Calculated properties

| formula | system | theory | remark | quadrupole coupling C_Q of ⁷¹Ga [MHz] |
|---|---|---|---|---|
| low-density non-crystalline InGaZnO4 (mass density 5.24 g/cm³) | Ga atom (bonded to 4 O at 1.81 to 1.85 Å), pristine, quenched model 6 | HSE06 on r2SCAN geometries | such values missed their lab check; a learned potential made the glass | 11.2 |